Benchmark for olivine-type CaFeSiO4

Density. Calculations give 3.57 g/cm³ with r2SCAN+U. Experiment gives 3.564 g/cm³ (kirschsteinite, 298 K).